Simulation summary

WTaO4 in Cmmm, No. 65, Br replacing O (BrO) (next to 2 Ta and 1 W), 3.12% Br / PBE / electronic density of states near the Fermi level (within about 0.4 eV) 0.442 states/eV per atom
Nb3B2 in P4/mbm / rSCAN / electronic density of states near the Fermi level (within about 0.4 eV) 0.295 states/eV per atom
CdAg2Li in Fm-3m, No. 225, neutral antisite Ag on the Cd sublattice (AgCd), 32-atom cell / PBE / electronic density of states near the Fermi level (within about 0.4 eV) 0.310 states/eV per atom
VTiC2 in P4/mmm, No. 123, neutral vacant Ti site (Va_Ti), 32-atom cell / r2SCAN / electronic density of states near the Fermi level (within about 0.4 eV) 0.363 states/eV per atom
TaWS4, La substituting for Ta in a sheet, 1 in 6 / PBEsol / electronic density of states near the Fermi level (within about 0.4 eV) 0.369 states/eV per atom
Ruddlesden–Popper Ir2Sr3O7 in Ccce, No. 68, neutral vacant Sr site (VSr) (8-fold site), 48-atom cell / r2SCAN (remark: doubtful) / electronic density of states near the Fermi level (within about 0.4 eV) 0.572 states/eV per atom
Al3InC3 in P-6m2, No. 187, Pb replacing In (PbIn), 1 in 4 / rSCAN / electronic density of states near the Fermi level (within about 0.4 eV) 0.245 states/eV per atom
Al2NP in R-3m / PBE / electronic density of states near the Fermi level (within about 0.4 eV) 0.195 states/eV per atom
CaAl2Si2 in P-3m1, Ga substituting for Si, 25% Ga / MS2 / electronic density of states near the Fermi level (within about 0.4 eV) 0.184 states/eV per atom
LiMnAs in P4/nmm, Cu substituting for Li, 1 in 8 / r2SCAN / electronic density of states near the Fermi level (within about 0.4 eV) 0.045 states/eV per atom / total magnetization of the cell 0.000 μB / largest atomic spin magnetic moment 3.803 μB
Ni3Ru2Si10 in Immm, No. 71 / LDA / electronic density of states near the Fermi level (within about 0.4 eV) 0.297 states/eV per atom
MoTaN2 in P-3m1, No. 164, neutral vacant Mo site (VMo), 36-atom cell / PBEsol / electronic density of states near the Fermi level (within about 0.4 eV) 0.331 states/eV per atom
zirconium carbosulfide MAX phase, Hf replacing Zr (HfZr), 25% Hf / PBEsol / electronic density of states near the Fermi level (within about 0.4 eV) 0.220 states/eV per atom
Mo5B6 in Cmmm, No. 65, vanadium replacing Mo (site 1 of 3), 20% V / r2SCAN / electronic density of states near the Fermi level (within about 0.4 eV) 0.391 states/eV per atom
Pt3Al in P4/mbm / r2SCAN (remark: doubtful: the average over energy may be far from the value at the Fermi level itself, and can even change the other way) / electronic density of states near the Fermi level (within about 0.4 eV) 0.499 states/eV per atom
ThCr2Si2-type BaRu2As2 in I4/mmm, Ga substituting for As, 1 in 10 / r2SCAN / electronic density of states near the Fermi level (within about 0.4 eV) 0.381 states/eV per atom